1. amorphous InGaZnO4 of low density (4.75 g/cm³), Zn atom (bonded to 4 O; 3.52 Å from the defect) at an O vacancy holding one H (charge -1; as H on metal; the missing O was bonded to 1 In and 3 Zn; nearest metals Zn at 1.7 Å, In at 2.0 Å, Zn at 2.3 Å, Zn at 3.1 Å and Zn at 3.2 Å): r2SCAN (remark: not checked against measurements; a learned potential made the glass; it may ionize in a larger cell; metals trap two of the electrons, and in HSE06 such forms are almost never as stable as charge +1; without the cell's charged background, about 0.2 eV higher per unit of positive charge; with the core hole its sign may differ) initial-state Zn 1s binding-energy shift (relative to its element's mean in the defect-free film) 0.05 eV, initial-state Zn 1s binding-energy shift (relative to the same atom without the defect) 0.18 eV